Computed values

Calculations on adsorbed Hf atom (Hf_ad) on free-standing monolayer 1T-PtSe2 with rev-vdW-DF2 (remark: depends on the cell's size; the same atoms are lower as another defect; such values missed their lab check) yield a transition level above valence band (0/-1) of 1.99 eV, a transition level below conduction band (0/-1) of -0.69 eV and a transition level relative to the vacuum level (0/-1) of -3.87 eV.
With PBEsol on rescaled r2SCAN geometries, we obtain for cleavage through a sheet of interstitial H in the (110) plane of GaAs [F-43m] (8.8 H per nm² or 2 per primitive cell of the plane, neutral cell, cut between atomic planes 2.00 Å apart, with Ga and As outermost on both sides) (remark: not checked against measurements; the guests' form in the crystal is probably only metastable) a change in the relaxed work of separation per H atom (its segregation energy from the crystal to the new surface, negative if it embrittles) of -0.54 eV, a relative change in the relaxed work of separation (from the pure crystal's) of -55.3 % and a relaxed work of separation (both faces together) of 0.617 J/m².
Calculations on an In atom (bonded to 5 O; 3.41 Å from the defect) at interstitial H (charge -1; as H on metal; nearest metals In at 1.8 Å, Ga at 1.9 Å, Zn at 3.3 Å, In at 3.4 Å and In at 3.4 Å) in amorphous InGaZnO_x (In/Ga/Zn molar ratio 2/2/1) with r2SCAN meta-GGA (remark: such values missed their lab check, which had only other elements; a learned potential made the glass; usually not the lowest form at this charge; includes a lasting rearrangement of the glass) yield a quadrupole coupling C_Q of ¹¹⁵In of -228 MHz and a field-gradient asymmetry η of 0.44.
Calculations on an isolated pair of neutral Na and Ar atoms (lowest electronic state found, relative to the separate atoms) with scalar-relativistic Hartree-Fock (remark: not checked against measurements) yield an interaction energy (0.4 Å apart) of 968.3 eV, an interaction energy (0.45 Å apart) of 736.6 eV, an interaction energy (0.5 Å apart) of 547.9 eV, an interaction energy (0.6 Å apart) of 309.2 eV, an interaction energy (0.7 Å apart) of 186.0 eV and an interaction energy (0.8 Å apart) of 119.7 eV.
With r2SCAN meta-GGA, we obtain for Ir incorporated on the Hf sublattice (Ir_Hf) in monoclinic HfO2 (spin magnetic moments of 0 and 1 μB in charge states -5 and -6, respectively, metastable in charge state -5) (remark: the same atoms are lower as another defect; an unsure charge correction; one charge would lose its carrier to a band; such values missed their lab check) a relaxation energy (charge -5, from the geometry of charge -6) of 1.36 eV, a Huang Rhys factor (charge -5, from the geometry of charge -6) of 46, an effective phonon energy (charge -5, along the -5/-6 configuration coordinate) of 25 meV and an effective phonon energy (charge -6, along the -5/-6 configuration coordinate) of 21 meV.
Calculations on the reaction Hf(NMe2)4 → C8H23HfN4* + H* (by C-H scission; Hf(NMe2)4 = tetrakis(dimethylamido)hafnium) at a full inhibitor layer of methanesulfonic acid (bound by MeSO3H → CH3SO3* + ½ H2; 6.1 per nm²) on W(110) (clean surface) (1.48 nm² surface unit cell, gas-phase pressure of 10 Pa) with transition-state theory on optB88-vdW//r2SCAN+rVV10 (remark: not checked against measurements; an inhibitor lifts off the surface, over an unknown barrier; an unconfirmed saddle; includes a rearrangement of the surface; the inhibitors move aside, over an unknown barrier; with estimated vibrations) yield a Arrhenius activation energy of the reaction from the adsorbed state (250 °C) of 1.00 eV, a log10 of the rate constant of the reaction from the adsorbed state in s⁻¹ (250 °C) of -1.1 and a log10 of the reaction probability per collision (250 °C) of -12.1.
Calculations on one impact of a neutral 25 eV Ar atom on pristine Si(100) in the p(2×2) asymmetric-dimer structure (incident along the normal, aimed at a point 0.1 Å from the middle of the widest gap between the top atoms, on a line that passes 2.00 Å from Si 1.4 Å below the top and 0.10 Å from Si 2.7 Å below the top, slab at 0 K, at the moment of the greatest force on the projectile) with PBEsol on r2SCAN geometries (remark: not checked against measurements; one trajectory, not a mean) yield a potential energy (relative to the slab at rest and the projectile far away) of 12.56 eV.
Calculations on the reaction Al-O + NH3 → Al-NH2 + H-O of one molecule with one Al-O bond in Zr2Al2O7 in non-crystalline form (via the lowest-energy TS located among the bonds studied) with r2SCAN on r2SCAN+rVV10 geometries (remark: barely checked against measurements; a learned potential made the glass; probably about 0.2 eV too low, to judge by coupled cluster on molecules; the search is unsure in glasses with a metal; the attacked bond doesn't fully break) yield an activation barrier (from the molecule's lowest state beside the bond) of 1.30 eV.